Computed values

With MACE-MPA-0 (machine-learned potential), we obtain for monoclinic NbMoNi4Si6 (#6) (remark: doubtful: it relaxed to a cell whose proportions differ from the given one's by over 8%) a shear modulus (Hill average) of 43.25 GPa, a Young's modulus (Hill average) of 119.1 GPa, a highest zone-centre vibration of the computed cell of 383.6 cm⁻¹, an energy of mixing from MoNi2Si3 and NbNi2Si3 in the R3m structure of -25.95 meV/atom, a Poisson's ratio (Hill average) of 0.377 and a longitudinal speed of sound in a polycrystal of 6.095 km/s.
With PBEsol, we obtain for ScAlGe (Cmcm) an electron-phonon coupling constant λ of 0.321 and an electrons' mean free path at 300 K of 10.47 nm.
Calculations on Ti2TaN3 (I4/mmm) with r2SCAN yield a volume of 10.0 Å³/atom.
Calculations on Ga6N2P3As (P3m1) (+2% biaxial strain in the (0001) plane) with PBEsol (remark: without LO-TO splitting) yield a top optical phonon of 596 cm-1.
Calculations on rhombohedral ordered Ba0.5Sr0.5F (#166) (+1.5% biaxial strain parallel to (0001)) with PBEsol (remark: without LO-TO splitting) yield a top optical phonon of 281 cm-1.
Calculations on tetragonal ScZr3Sn2 (#115) with PBEsol yield a resistivity times mean free path, ρλ (in the basal plane) of 12.55 10⁻¹⁶ Ω m², a resistivity times mean free path, ρλ (along c) of 35.31 10⁻¹⁶ Ω m², a Poisson's ratio (Hill average) of 0.331, a longitudinal speed of sound in a polycrystal of 4.706 km/s, a transverse speed of sound in a polycrystal of 2.366 km/s and an elastic Debye temperature of 280.7 K.
Calculations on orthorhombic WTa5C6 (#21) with r2SCAN yield a density of 11.70 g/cm³, a mean distance to the nearest neighbour of 2.056 Å, a lattice constant a of 4.784 Å, a lattice constant b of 14.38 Å, a lattice constant c of 4.790 Å and a mean distance from the Ta site to its 4 nearest neighbours of 2.083 Å.
Calculations on rhombohedral ordered Ba0.5Sr0.5ICl (#160) with r2SCAN yield a static permittivity of 10.7.